r²SCAN run on a-Ga-Zn-O (cation ratio Ga:Zn = 1:2), Zn atom (bonded to 4 O; 3.85 Å from the defect) at an O vacancy holding two H (charge 0; as two H on metals; the missing O was bonded to 2 Ga and 1 Zn; nearest metals Zn at 1.7 Å, Ga at 2.3 Å, Ga at 2.3 Å, Zn at 3.4 Å and Ga at 3.4 Å) (remark: such values missed their lab check; a learned potential made the glass) finished: C_Q (e²qQ/h) of ⁶⁷Zn = 28.8 MHz, EFG tensor asymmetry = 0.47
r²SCAN run on a-In-Zn-O (cation ratio In:Zn = 1:5), Zn atom (neighbours O at 1.88, 2.03 and 2.20 Å; H at 1.56 Å; nearest metal Zn at 2.59 Å; 1.56 Å from the defect) at an O vacancy holding one H (charge -1; as H on metal; the missing O was bonded to 1 In and 3 Zn; nearest metals Zn at 1.6 Å, Zn at 1.9 Å, In at 2.1 Å, Zn at 2.5 Å and Zn at 3.1 Å) (remark: such values missed their lab check; a learned potential made the glass; it may ionize in a larger cell; metals trap two of the electrons, and in HSE06 such forms are almost never as stable as charge +1; the sign means little, as η is near 1) finished: C_Q (e²qQ/h) of ⁶⁷Zn = 36.0 MHz, EFG tensor asymmetry = 0.99
LAK on r2SCAN geometries run on a-In-Zn-O (cation ratio In:Zn = 2:1), Zn atom (bonded to 4 O; 2.37 Å from the defect) at interstitial H (charge -1; as H on metal; nearest metals Zn at 1.6 Å, Zn at 2.4 Å, In at 2.7 Å, In at 3.3 Å and In at 3.4 Å) (remark: such values missed their lab check; a learned potential made the glass; usually not the lowest form at this charge; the sign means little, as η is near 1) finished: C_Q (e²qQ/h) of ⁶⁷Zn = 38.7 MHz
LAK on r2SCAN geometries run on a-Ga-Zn-O (cation ratio Ga:Zn = 1:5), Zn atom (bonded to 4 O at 1.94 to 2.04 Å), defect-free, quenched sample 4 (remark: such values missed their lab check; a learned potential made the glass) finished: C_Q (e²qQ/h) of ⁶⁷Zn = 24.2 MHz
LAK on r2SCAN geometries run on a-In-Zn-O (cation ratio In:Zn = 1:2), Zn atom (bonded to 4 O and 1 H; to 4 O without the defect; 2.12 Å from the defect) at interstitial H (charge -1; as H on metal; nearest metals Zn at 1.6 Å, In at 1.9 Å, Zn at 2.1 Å, Zn at 2.6 Å and Zn at 3.2 Å) (remark: such values missed their lab check; a learned potential made the glass; usually not the lowest form at this charge) finished: C_Q (e²qQ/h) of ⁶⁷Zn = -20.1 MHz
HSE06 on r2SCAN geometries run on amorphous In-Zn oxide (In:Zn = 1:1), Zn atom (bonded to 4 O; 3.99 Å from the defect) at an O vacancy with one H 3.4 Å away (charge -1; as H on metal; the missing O was bonded to 3 In and 1 Zn; the metals nearest to the vacant site are Zn at 1.6 Å, In at 1.9 Å, In at 1.9 Å, In at 2.8 Å and In at 3.4 Å) (remark: such values missed their lab check; a learned potential made the glass; it may ionize in a larger cell; metals trap two of the electrons, and in HSE06 such forms are almost never as stable as charge +1; the sign means little, as η is near 1) finished: C_Q (e²qQ/h) of ⁶⁷Zn = 16.3 MHz
LAK on r2SCAN geometries run on amorphous mixed oxide of indium, gallium and zinc in the atomic proportions 2:1:3, Zn atom (bonded to 4 O; 2.66 Å from the defect) at interstitial H (charge -1; as H on metal; nearest metals Zn at 1.7 Å, Zn at 1.7 Å, Zn at 2.6 Å, Zn at 2.7 Å and Zn at 3.0 Å) (remark: such values missed their lab check; a learned potential made the glass; usually not the lowest form at this charge; includes a lasting rearrangement of the glass) finished: C_Q (e²qQ/h) of ⁶⁷Zn = 30.8 MHz
r²SCAN run on a-Ga-Zn-O (cation ratio Ga:Zn = 1:1), Zn atom (bonded to 4 O; 2.91 Å from the defect) at interstitial H (charge -1; as H on metal; nearest metals Ga at 1.6 Å, Zn at 2.2 Å, Ga at 2.5 Å, Zn at 2.9 Å and Zn at 3.0 Å) (remark: such values missed their lab check; a learned potential made the glass; usually not the lowest form at this charge) finished: C_Q (e²qQ/h) of ⁶⁷Zn = 24.1 MHz, EFG tensor asymmetry = 0.75